DFT results

Crystal  Case  Method  Remark  Share of the named motion in the band [%]
β-Si3N4(0001) functionalized with NH2 at 6.0/nm² and NH at 6.0/nm²  band of the bend of NH bonded to two B and Si (mixed with the bend of NH bonded to two Si; the lower in wavenumber of 2 such; one mode per cell) at the reacting site after the step N-H* + B2H6 → N-B2H5* + H2, 1.5 nm² cell  r²SCAN+rVV10  the product may have lower forms  57
SiO2 (amorphous, surface OH: 4.1 nm⁻²)  band of the antisymmetric Si-C stretch of CH3 bonded to Si (mixed with the rock of CH3 bonded to Si; skeletal bend at Si bonded to two C, N and O; one mode per cell) at the reacting site after the step O-H* + SiMe3(NMe2) → O-SiMe2(NMe2)* + CH4, 1.5 nm² cell  r²SCAN+rVV10  one small patch, and a learned potential made the glass; noisy force constants; the product may have lower forms  42
uncovered (110) face of molybdenum  band of the bend of CH bonded to two C and Mo (mixed with the C-C stretch of CH bonded to two C and Mo; the higher in wavenumber of 2 such; one mode per cell) at the reacting site before the step C5H5* + H* → CpH (earlier: CpH dissociates at a bond to H), 1.1 nm² cell  r²SCAN+rVV10  -  49